{"compound": "ordered ZnS0.25Se0.5Te0.25", "space_group": "R3m", "system": "(11-20) face, 8.0 Å thick", "method": "vdW-DF3-opt2", "EA [eV]": 4.06}
{"compound": "ordered Cd0.5Hg0.5Te", "space_group": "I-42d", "system": "(1 1 0) face, 6.9 Å thick", "method": "r2SCAN", "EA [eV]": 3.87}
{"compound": "RhRb2F6", "space_group": "P-3m1", "system": "(11-20) face, 5.9 Å thick", "method": "r2SCAN", "EA [eV]": 5.37}
{"compound": "BiScO4", "space_group": "P2/c", "system": "(0 0 1) face, 8.0 Å thick", "method": "PBEsol", "EA [eV]": 6.37}